Computed values

rev-vdW-DF2 predicts that MgV<sub>2</sub>O<sub>2</sub>F<sub>8</sub> (C2/m) (+2% biaxial strain in the (001) plane) has a volume of 14.5 Å³ per atom.